Task: estimate the ωB97M-V//PBE0-D3(BJ) result for the gas-phase reaction SiMe3(iBu) → SiMe3 + iBu.
Answer: bond dissociation enthalpy (BDE) at 298 K 378.2 kJ mol⁻¹, G(products) − G(reactants) at 298 K and 1 bar 321 kJ mol⁻¹, G(products) − G(reactants) at 500 K and 1 bar 281 kJ mol⁻¹ and G(products) − G(reactants) at 700 K and 1 bar 241 kJ mol⁻¹

Q: What does ωB97M(2)//PBE0-D3(BJ) give for the gas-phase reaction WI5 → WI4 + I?
A: The bond dissociation enthalpy (BDE) at 298 K is 130.1 kJ mol⁻¹.

Task: estimate the ωB97M(2)//PBE0-D3(BJ) result for the gas-phase reaction TiCp2(NEt2)2 → TiCp2(NEt2) + NEt2 (remark: not checked against measurements).
Answer: bond dissociation enthalpy (BDE) at 298 K 187.8 kJ mol⁻¹

Q: What does r2SCAN-D4//PBE0-D3(BJ) give for the gas-phase reaction Hf(MeCp)2Me(OMe) → Hf(MeCp)Me(OMe) + MeCp (remark: not checked against measurements)?
A: The bond dissociation enthalpy (BDE) at 298 K is 366.8 kJ mol⁻¹.

Q: What does ωB97M-V//PBE0-D3(BJ) give for the gas-phase reaction RhCp(C2H4)2 → RhCp(C2H4) + C2H4 (remark: not checked against measurements)?
A: The bond dissociation enthalpy (BDE) at 298 K is 158.0 kJ mol⁻¹, the G(products) − G(reactants) at 298 K and 1 bar is 111 kJ mol⁻¹, the G(products) − G(reactants) at 500 K and 1 bar is 78 kJ mol⁻¹ and the G(products) − G(reactants) at 700 K and 1 bar is 46 kJ mol⁻¹.

Q: What does ωB97M(2)//PBE0-D3(BJ) give for the gas-phase reaction Mo(CO)5(thf) → Mo(CO)4(thf) + CO (thf: tetrahydrofuran) (remark: this method missed its lab check)?
A: The bond dissociation enthalpy (BDE) at 298 K is 142.0 kJ mol⁻¹.

Q: What does ωB97M(2)//PBE0-D3(BJ) give for the gas-phase reaction Ti(NEtMe)(OMe)3 → Ti(NEtMe)(OMe)2 + OMe (remark: not checked against measurements)?
A: The bond dissociation enthalpy (BDE) at 298 K is 400.0 kJ mol⁻¹.

Task: estimate the CCSD(T)//PBE0-D3(BJ) result for the gas-phase reaction HfCl3(OMe) → HfCl2(OMe) + Cl (remark: not checked against measurements).
Answer: bond dissociation enthalpy (BDE) at 298 K 508.0 kJ mol⁻¹

Q: What does ωB97M(2)//PBE0-D3(BJ) give for the gas-phase reaction GaF3(OH2) → GaF3 + H2O (remark: this method missed its lab check)?
A: The bond dissociation enthalpy (BDE) at 298 K is 101.0 kJ mol⁻¹.

Q: What does CCSD(T)//PBE0-D3(BJ) give for the gas-phase reaction CF3Cl → CF2Cl + F?
A: The bond dissociation enthalpy (BDE) at 298 K is 509.7 kJ mol⁻¹.

Q: What does ωB97M(2)//PBE0-D3(BJ) give for the gas-phase reaction Ga(NMe2)2(OiPr) → Ga(NMe2)2 + OiPr (remark: not checked against measurements)?
A: The bond dissociation enthalpy (BDE) at 298 K is 389.3 kJ mol⁻¹.

Q: What does r2SCAN-D4//PBE0-D3(BJ) give for the gas-phase reaction La(nPr)3 → La(nPr)2 + nPr (remark: not checked against measurements)?
A: The bond dissociation enthalpy (BDE) at 298 K is 251.8 kJ mol⁻¹.

Task: estimate the CCSD(T)//PBE0-D3(BJ) result for the gas-phase reaction TiBr(OMe)3 → TiBr(OMe)2 + OMe (remark: not checked against measurements).
Answer: bond dissociation enthalpy (BDE) at 298 K 401.3 kJ mol⁻¹

Q: What does PBE0-D3(BJ) give for the gas-phase reaction MoPhF5 → MoF5 + Ph (remark: not checked against measurements)?
A: The bond dissociation enthalpy (BDE) at 298 K is 138.0 kJ mol⁻¹ and the ΔS(298 K, 1 bar) for the reaction is 190 J/(mol K).

Q: What does CCSD(T)//PBE0-D3(BJ) give for the gas-phase reaction BiMe2(iBu) → BiMe2 + iBu (remark: not checked against measurements)?
A: The bond dissociation enthalpy (BDE) at 298 K is 210.0 kJ mol⁻¹.

Q: What does CCSD(T)//PBE0-D3(BJ) give for the gas-phase reaction SnCpCl3 → SnCpCl2 + Cl?
A: The bond dissociation enthalpy (BDE) at 298 K is 351.5 kJ mol⁻¹.

Q: What does r2SCAN-D4//PBE0-D3(BJ) give for the gas-phase reaction NbBr → Nb + Br (remark: not checked against measurements; spin-orbit coupling is treated only roughly)?
A: The bond dissociation enthalpy (BDE) at 298 K is 373.2 kJ mol⁻¹.

Q: What does CCSD(T)//PBE0-D3(BJ) give for the gas-phase reaction PMe2(OiPr) → PMe2 + OiPr (remark: not checked against measurements)?
A: The bond dissociation enthalpy (BDE) at 298 K is 363.3 kJ mol⁻¹.

Q: What does ωB97M-V//PBE0-D3(BJ) give for the gas-phase reaction MgClBr → MgCl + Br (remark: not checked against measurements)?
A: The bond dissociation enthalpy (BDE) at 298 K is 397.9 kJ mol⁻¹, the G(products) − G(reactants) at 298 K and 1 bar is 362 kJ mol⁻¹, the G(products) − G(reactants) at 500 K and 1 bar is 336 kJ mol⁻¹ and the G(products) − G(reactants) at 700 K and 1 bar is 311 kJ mol⁻¹.

Task: estimate the ωB97M-V//PBE0-D3(BJ) result for the gas-phase reaction Si(NCO)(OMe)3 → Si(OMe)3 + NCO (remark: not checked against measurements).
Answer: bond dissociation enthalpy (BDE) at 298 K 541.1 kJ mol⁻¹, G(products) − G(reactants) at 298 K and 1 bar 493 kJ mol⁻¹, G(products) − G(reactants) at 500 K and 1 bar 459 kJ mol⁻¹ and G(products) − G(reactants) at 700 K and 1 bar 425 kJ mol⁻¹

Q: What does ωB97M-V//PBE0-D3(BJ) give for the gas-phase reaction Al(SiCl3)Cl2 → AlCl2 + SiCl3 (remark: not checked against measurements)?
A: The bond dissociation enthalpy (BDE) at 298 K is 295.8 kJ mol⁻¹, the G(products) − G(reactants) at 298 K and 1 bar is 248 kJ mol⁻¹, the G(products) − G(reactants) at 500 K and 1 bar is 213 kJ mol⁻¹ and the G(products) − G(reactants) at 700 K and 1 bar is 178 kJ mol⁻¹.

Q: What does PBE0-D3(BJ) give for the gas-phase reaction SiCl3(OAc) → SiCl3 + OAc (remark: not checked against measurements)?
A: The bond dissociation enthalpy (BDE) at 298 K is 452.6 kJ mol⁻¹ and the ΔS(298 K, 1 bar) for the reaction is 192 J/(mol K).

Task: estimate the ωB97M-V//PBE0-D3(BJ) in PySCF result for the gas-phase reaction InCl2(NMe2) → InCl2 + NMe2 (remark: not checked against measurements).
Answer: bond dissociation enthalpy (BDE) at 298 K 229.5 kJ mol⁻¹

Task: estimate the r2SCAN-D4//PBE0-D3(BJ) result for the gas-phase reaction GeMe3(OSiMe3) → GeMe3 + OSiMe3 (remark: not checked against measurements).
Answer: bond dissociation enthalpy (BDE) at 298 K 439.6 kJ mol⁻¹

Task: estimate the ωB97M(2)//PBE0-D3(BJ) result for the gas-phase reaction Ru(PhEt)(cod) → Ru(cod) + PhEt (PhEt: ethylbenzene, cod: 1,5-cyclooctadiene) (remark: not checked against measurements; far from the other functionals).
Answer: bond dissociation enthalpy (BDE) at 298 K 308.6 kJ mol⁻¹

Task: estimate the ωB97M(2)//PBE0-D3(BJ) result for the gas-phase reaction MgCl(OiPr) → MgCl + OiPr (remark: not checked against measurements).
Answer: bond dissociation enthalpy (BDE) at 298 K 387.7 kJ mol⁻¹

Q: What does r2SCAN-D4//PBE0-D3(BJ) give for the gas-phase reaction BF3(NH2Me) → BF3 + MeNH2 (remark: this method missed its lab check)?
A: The bond dissociation enthalpy (BDE) at 298 K is 109.9 kJ mol⁻¹.

Q: What does r2SCAN-D4//PBE0-D3(BJ) give for the gas-phase reaction Mo(CO)5(PF3) → Mo(CO)5 + PF3 (remark: this method missed its lab check)?
A: The bond dissociation enthalpy (BDE) at 298 K is 153.6 kJ mol⁻¹.

Q: What does ωB97M-V//PBE0-D3(BJ) give for the gas-phase reaction Pt(EtCp)2 → Pt(EtCp) + EtCp (remark: not checked against measurements)?
A: The bond dissociation enthalpy (BDE) at 298 K is 333.7 kJ mol⁻¹, the G(products) − G(reactants) at 298 K and 1 bar is 267 kJ mol⁻¹, the G(products) − G(reactants) at 500 K and 1 bar is 219 kJ mol⁻¹ and the G(products) − G(reactants) at 700 K and 1 bar is 172 kJ mol⁻¹.

Q: What does ωB97M(2)//PBE0-D3(BJ) give for the gas-phase reaction BH2Br → BH2 + Br (remark: not checked against measurements)?
A: The bond dissociation enthalpy (BDE) at 298 K is 446.6 kJ mol⁻¹.

Q: What does r2SCAN-D4//PBE0-D3(BJ) give for the gas-phase reaction Ir(thd)(C2H4)2 → Ir(C2H4)2 + thd (thd: 2,2,6,6-tetramethyl-3,5-heptanedionato) (remark: not checked against measurements)?
A: The bond dissociation enthalpy (BDE) at 298 K is 377.1 kJ mol⁻¹.

Task: estimate the CCSD(T)//PBE0-D3(BJ) result for the gas-phase reaction Hf(vinyl)Cl3 → HfCl3 + vinyl (remark: not checked against measurements).
Answer: bond dissociation enthalpy (BDE) at 298 K 354.2 kJ mol⁻¹